Calculated properties

Crystal, Case, Theory, Remark, Result
H interstitial in amorphous In-Zn-O (In:Zn = 1:5), "per-site values, averaged", DD-PBE0, a learned potential made the glass; not checked against measurements; in r2SCAN it would probably ionise first at some sites; a larger cell would probably lower r2SCAN's barrier at some sites, "E_a,min of a single metal-to-metal H hop, q = -1 0.99 eV"
interstitial hydrogen in amorphous indium gallium zinc oxide (In:Ga:Zn = 1:3:2), "per-site values, averaged", DD-PBE0, a learned potential made the glass; not checked against measurements; in r2SCAN it would probably ionise first at some sites, "E_a,min of a single metal-to-metal H hop, q = -1 0.79 eV"
interstitial hydrogen in amorphous indium gallium zinc oxide (In:Ga:Zn = 3:2:1), "per-site values, averaged", HSE06 (relaxed in HSE06), a learned potential made the glass; not checked against measurements, "minimum activation energy for a single proton jump to another O, charge state +1 0.66 eV"
O vacancy holding two H in amorphous In-Zn oxide (In:Zn = 5:1), "per-site values, averaged", HSE, a learned potential made the glass; not checked against measurements, "E_a,min of a single metal-to-metal H hop, q = 0 0.71 eV"
H interstitial in amorphous Ga-Zn-O (Ga:Zn = 1:5), "1-Zn environment, 3-site mean", HSE, a learned potential made the glass; not checked against measurements, "E_a,min of a single metal-to-metal H hop, q = -1 0.64 eV"
interstitial H in amorphous Ga-Zn oxide (Ga:Zn = 5:1), mean over 4 sites with 1 Ga + 1 Zn around the hydroxyl's O, HSE, a learned potential made the glass; not checked against measurements, "minimum activation energy for a single proton jump to another O, charge state +1 0.66 eV"
H_O (one H on an O site) in amorphous In-Ga-Zn oxide with In:Ga:Zn = 2:1:1, "per-site values, averaged", HSE, a learned potential made the glass; not checked against measurements, "minimum barrier for a single hop converting M–H to hydroxyl, q = +1 1.25 eV; E_a,min of a single metal-to-metal H hop, q = +1 1.72 eV"
H interstitial in amorphous In-Zn-O (In:Zn = 2:1), "per-site values, averaged", HSE, a learned potential made the glass; not checked against measurements; only 9 of 32 sites gave a value; in r2SCAN it would probably ionise first at most sites; a larger cell would probably lower r2SCAN's barrier at most sites, "minimum barrier for a single hop converting M–H to hydroxyl, q = -1 1.25 eV"
interstitial H in amorphous In-Ga oxide (In:Ga = 1:1), mean over sites, HSE, a learned potential made the glass; not checked against measurements; only 9 of 32 sites gave a value; in r2SCAN it would probably ionise first at some sites; a larger cell would probably lower r2SCAN's barrier at some sites, "minimum barrier for a single hop converting M–H to hydroxyl, q = -1 1.15 eV"
oxygen vacancy (V_O) in amorphous indium gallium zinc oxide with In:Ga:Zn = 1:2:1, "averaged over 4 O sites, each coordinated by 1 In, 1 Ga and 1 Zn", HSE, a learned potential made the glass; not checked against measurements, "minimum single-hop barrier for vacancy migration, q = +2 0.51 eV"
interstitial hydrogen in amorphous indium gallium zinc oxide (In:Ga:Zn = 5:1:3), "per-site values, averaged", HSE06 (relaxed in HSE06), a learned potential made the glass; not checked against measurements; in r2SCAN it would probably ionise first at some sites; a larger cell would probably lower r2SCAN's barrier at some sites, "E_a,min of a single metal-to-metal H hop, q = -1 0.78 eV"
H_O (one H on an O site) in amorphous In-Ga-Zn oxide with In:Ga:Zn = 4:2:3, "per-site values, averaged", HSE, a learned potential made the glass; not checked against measurements; in r2SCAN it would probably ionise first at some sites, "minimum barrier for a single hop converting M–H to hydroxyl, q = +1 1.21 eV; E_a,min of a single metal-to-metal H hop, q = +1 1.77 eV"
H_O (one H on an O site) in amorphous In-Ga-Zn oxide with In:Ga:Zn = 1:1:2, averaged over 3 sites with In1Zn2 surroundings, HSE, a learned potential made the glass; not checked against measurements, "minimum barrier for a single hop converting M–H to hydroxyl, q = +1 1.19 eV; E_a,min of a single metal-to-metal H hop, q = +1 1.45 eV"
H_i in amorphous InGaZnO4 with a low mass density of 4.75 g/cm³, "per-site values, averaged", HISS, a learned potential made the glass; not checked against measurements; in r2SCAN it would probably ionise first at some sites, "E_a,min of a single metal-to-metal H hop, q = -1 0.76 eV"
interstitial hydrogen in amorphous indium gallium zinc oxide (In:Ga:Zn = 2:2:1), "1-In environment, 3-site mean", HSE, a learned potential made the glass; not checked against measurements; in r2SCAN it would probably ionise first at some sites, "E_a,min of a single metal-to-metal H hop, q = -1 0.69 eV"
two H trapped at one O vacancy in amorphous In–Ga–Zn–O with an In:Ga:Zn cation ratio of 1:3:6, "per-site values, averaged", HISS, a learned potential made the glass; not checked against measurements; a larger cell would probably lower r2SCAN's barrier at some sites, minimum elementary-step reaction barrier from two metal-coordinated H to H2 (defect charge 0) 1.58 eV